DFT results

[BEEF-vdW on rev-vdW-DF2 geometries] bare Cu(100), ordered monolayer of the thiol C2H6S (R-SH → RS* + ½ H2, R = ethyl), 3.94 molecules per nm², 1 per cell (remark: not checked against measurements; without the metal adatoms that real thiolates bind): grafting energy per molecule from the vapour onto the ungrafted surface (favourable when negative) = -1.12 eV